TiW2NbO8 (space group Cmm2) by r2SCAN meta-GGA => lattice parameter a 6.749 Å, unit-cell parameter b 6.874 Å, unit cell dimension c 5.760 Å, ρ 7.910 g/cc, mean NN distance 1.953 Å, shortest interatomic distance d_min 1.914 Å
Cu3Al (space group Pmmn, #59), substitutional bismuth on the aluminum site, 1/8 substitution by GGA-PBEsol (remark: doubtful: two programs disagree under PBEsol) => energy of substitution 2.16 eV
MoSi2-type Ti2Pd, substitutional platinum on the palladium site, doped with 20% platinum by r2SCAN meta-GGA => lattice parameter a 3.109 Å, unit cell dimension c 9.880 Å, average distance from the impurity site to the 8 nearest atoms 2.727 Å, lattice volume change on a per-atom basis -0.115 %
Zr4N3 (space group I4/mmm, #139) by DFT-LDA => average DOS within approximately ±0.2 eV of the Fermi level 0.486 states/eV per atom
PdNiF6(10-10) surface (space group R-3, #148), d_slab = 5.7 Å by GGA-PBEsol => largest atomic spin magnetic moment 1.667 Bohr magnetons
β-MgMoO4 (space group C2/m), Pd substituting for Mo (site 2 of 2), 1 in 4 by AM05 => calculated energy gap between occupied and unoccupied states 0.472 eV
Ti4GaC2S (space group P-6m2, #187), neutral sulfur-on-carbon antisite defect, 32-site supercell by GGA-PBEsol => average DOS within approximately ±0.4 eV of the Fermi level 0.346 states/eV per atom
CsSbF4 (space group C2), (100) surface, 3.8 Å film by SevenNet-0+D3(BJ) (machine-learned potential) => surface energy per unit area 0.21 J/m^2
Ra2LuSbO6 (space group Fm-3m, #225) by r2SCAN meta-GGA => lattice parameter a 8.456 Å
Pt3B2 (space group R-3c, #167) by GGA-PBEsol (remark: without LO-TO splitting) => ω_max(Γ) 576 cm⁻¹
ScBi2InO6 (space group R3, #146), substitutional cadmium on the bismuth site (site 2 of 2), 1/8 substitution by r2SCAN+rVV10 => energy of substitution 1.44 eV
K2IrBr6 (space group Fm-3m), (111) surface, 5.9 Å film by HSE06 hybrid DFT => calculated Eg 0.00 eV
Ca2Pd2Bi(100) surface (space group C2/c, #15), d_slab = 19.4 Å by HSE06 hybrid DFT (remark: doubtful: this k-mesh is coarse for a metal) => electron work function 2.74 eV
2H-WTe2, substitutional antimony on the tellurium site, 1/16 substitution by r2SCAN+rVV10 => energy of substitution 1.31 eV
MgYCu (space group P-62m, #189) by HSE06 hybrid DFT => formation energy per atom -0.23 eV atom⁻¹
ordered TiPdIn0.5Ga0.5 (space group P-6m2, #187), neutral missing gallium atom, supercell size: 36 atoms, reference: pure elements by GGA-PBEsol => defect formation energy 1.29 eV